formula	space group	system	method	remark	result	measured
reaction Si3H8* + Cl* → SiH3SiH2SiH2* + HCl* on Si-terminated C54-TiSi2(111) precovered with 10.3 Cl per nm²	-	1.36 nm² surface supercell	harmonic transition-state theory on optB88-vdW//rev-vdW-DF2	the same calculation in rev-vdW-DF2 missed its lab check on clean surfaces' barriers; the surface itself rearranges; the layer rearranges into a lower form than its reference; an adsorbed state may be short-lived; it may split as it lands; the layer has a lower arrangement that the search missed; the barrier may be too high, as the path starts above the reactants' lowest state; may include a further rebuilding of the surface	log10 of the forward rate constant in s⁻¹ (200 °C, per site at unit coverages) -19.7; log10 of the forward rate constant in s⁻¹ (300 °C, per site at unit coverages) -14.4; log10 of the forward rate constant in s⁻¹ (400 °C, per site at unit coverages) -10.7	-
the reaction CuI* + Al* → AlI* + Cu* on Cu(111)	-	-	harmonic transition-state theory on optB88-vdW//rev-vdW-DF2	the same calculation in rev-vdW-DF2 missed its lab check on barriers; close to its periodic image, so may depend on the cell's size	log10 of the backward rate constant in s⁻¹ (300 °C, per site at unit coverages) 11.3	-
isolated Mo⁰–Mo⁰ atom pair	-	lowest-lying state found, rV(r)/(Z_1Z_2) in atomic units	scalar-relativistic r²SCAN	not checked against measurements	screening function (1.3 Å apart) 0.00173; screening function (1.4 Å apart) 0.000972; screening function (1.5 Å apart) 0.000471; screening function (1.6 Å apart) 0.000156; screening function (1.8 Å apart) -0.000126; screening function (2 Å apart) -0.000197	-
wurtzite CoO(0001) with 5.7 bridging OH per nm² (a model of cobalt's native oxide)	-	reaction MoF6 → MoF5* + F*, 1.40 nm² cell, gas at 10 Pa	transition-state theory on r²SCAN+rVV10	this method missed its lab check on sticking probabilities; a higher saddle may lie on the way; a lower path may exist; a structure isn't fully relaxed; includes a rearrangement of the surface; other bonds change too; the saddle may be that of another motion	log10 of the net rate per site in s⁻¹, ignoring competing reactions (150 °C) 4.2; log10 of the net rate per site in s⁻¹, ignoring competing reactions (250 °C) 4.2; log10 of the net rate per site in s⁻¹, ignoring competing reactions (350 °C) 4.0; log10 of the net rate per site in s⁻¹, ignoring competing reactions (450 °C) 3.9	-
TiN	Fm-3m	(331) surface, unreconstructed, vicinal to N-ended (111), lowest-energy edge termination in PBEsol at midway chemical potentials, whose least coordinated atom is N with 3 neighbours, with 0.67 fewer N atoms per period than the crystal and its terraces would have	r²SCAN+rVV10 on rescaled PBEsol geometries	not checked against measurements	work function 4.21 eV	TiN (Fm-3m): work function 4.5 eV (approximate value)
amorphous InGaZnO_x (In/Ga/Zn molar ratio 2/1/1)	-	In atom (neighbours O at 2.05, 2.07, 2.11 and 2.31 Å; H at 1.88 Å; nearest metal Ga at 3.12 Å; 1.88 Å from the defect) at an O vacancy holding one H (charge +1; as H on metal; the missing O was bonded to 4 In; nearest metals In at 2.0 Å, In at 2.3 Å, In at 2.5 Å, In at 2.7 Å and In at 3.6 Å)	r2SCAN	not checked against measurements; a learned potential made the glass; without the cell's charged background, about 0.2 eV higher per unit of positive charge; with the core hole its sign may differ	initial-state In 1s binding-energy shift (relative to its element's mean in the defect-free film) 0.28 eV; initial-state In 1s binding-energy shift (relative to the same atom without the defect) 0.41 eV	-
decomposition of surface-bound MoI₂ to surface-bound MoI and iodine adatom on Mo(111)	-	-	RPBE//rev-vdW-DF2	this method puts whole depositions too far uphill	reaction energy (each species adsorbed separately) -0.06 eV	-
host Hf-O bond close to the interface of an amorphous HfO₂ film on amorphous InGa₃Zn₂O₈	-	3.0 Å into the amorphous HfO2 from interface 1, total charge 0, reaction: Hf-O + H2 → Hf-H + H-O	RPBE + transition-state theory with a kT/h prefactor	one path at one site in one model; the reactants have a lower arrangement; not checked against measurements	log10 of the zero-point-corrected forward rate per second (at 125 °C) 8.5; log10 of the zero-point-corrected forward rate per second (at 400 °C) 10.5	-
hexagonal La₂O₃	-	Auᵢ center	HSE06	a further charge may be stable; a lower state may be missing; this method missed its lab check	highest stable charge 3 e; lowest stable charge -1 e	-
amorphous HfO2 with 6.7 OH per nm²	-	Cl atom (in Cl2HHfO; bonded to Hf; one of 2 alike) of the adsorbed product of the step O-HfCl3* + H2O → O-HfCl2(OH)* + HCl (earlier: HfCl4 binds at O-H and loses Cl as HCl), coverage 0.84 per nm²	HSE06 ΔSCF on r²SCAN+rVV10 geometries	its lab check passed, but had no case like this; one small patch, and a learned potential made the glass; the product may have lower forms	core-level Cl 2p3/2 binding energy (from the vacuum level of the adsorbate-free surface, calibrated to one measured line) 203.35 eV	-
clean (101̄0)-oriented GaN surface	-	reaction NH3(g) → NH2* + H* (dissociative adsorption; NH2 goes to the Ga atom and H to the N atom) at two bonded surface atoms (bare Ga and bare N), surface cell area 1.32 nm²	ωB97M-V//r²SCAN+rVV10	r2SCAN+rVV10 missed its lab check on barriers; a state may be no true minimum	reverse barrier 1.33 eV	-
electron-induced cleavage of a free AuCl(C₂H₄) molecule into neutral AuCl, the C₂H₄⁺ fragment ion and 2 outgoing electrons	-	-	ωB97M-V//ωB97X-D3(BJ)	not checked against measurements	thermochemical threshold energy at 0 K 12.24 eV	-
CoCl2(10-14)	-	reaction Co(py)2* + 2 Cl* → Co vacancy + CoCl2(py)2(g) (py = pyridine) at a top Co atom (originally bonded to 5 Cl), 1.49 nm² cell	RPBE//r²SCAN+rVV10	not checked against measurements	desorption energy of the etch product -0.42 eV	-
vacuum-separated ZrO₂ (1̄01) slab containing 8 cation layers and constructed from the monoclinic structure (space group P21/c)	-	H₂O coverage of 3 per 35 Å² on each side	r²SCAN+rVV10	not checked against measurements	spacing between cation layers 1 and 2 (counted from the surface, mean of both faces) 2.053 Å; spacing between cation layers 2 and 3 (counted from the surface, mean of both faces) 2.002 Å; spacing between cation layers 3 and 4 (counted from the surface, mean of both faces) 1.990 Å; spacing between cation layers 4 and 5 (counted from the surface, mean of both faces) 2.002 Å	-
aqueous-phase complexation reaction Ti(OH)₄(H₂O)₂ + C₆H₆O₂ ⇌ Ti(C₆H₄O₂)(OH)₂(H₂O)₂ + 2 H₂O	-	ligand, in any protonation state: catecholate	PBE0-D3(BJ)/SMD//B3LYP-D4 with no outer waters	not checked against measurements, and ωB97M-V/SMD's mean absolute error on binding constants is 8.1 log units	log10 of the equilibrium constant at 25 °C 7.4	-
CaAu2Ge2	I4/mmm	r2SCAN structure	HSE06 + Boltzmann transport with a constant mean free path	not checked against measurements	transverse orbital magnetoresistance Δρ/ρ (averaged over three axes, with field times mean free path at 100 T nm) 0.83 %; transverse orbital magnetoresistance Δρ/ρ (averaged over three axes, with field times mean free path at 1000 T nm) 24 %; longitudinal orbital magnetoresistance Δρ/ρ (averaged over three axes, with field times mean free path at 100 T nm) 0.25 %; longitudinal orbital magnetoresistance Δρ/ρ (averaged over three axes, with field times mean free path at 1000 T nm) 8.3 %	-